Calculations on a (11-22)-oriented surface of HfCu2 (P6/mmm) with DFT-r2SCAN yield a workfunction of 4.0 eV.
Calculations on a (0001)-oriented surface of Hf2Mo3N6 (P63/mcm) with DFT-r2SCAN yield a workfunction of 3.7 eV.
Calculations on a (112)-oriented surface of Hf2Ni (I4/mcm) (no spin) with DFT-r2SCAN yield a workfunction of 3.8 eV.
With DFT-r2SCAN, we obtain for the (001) surface of Ca3Pt2 (C2/m) a workfunction of 2.5 eV.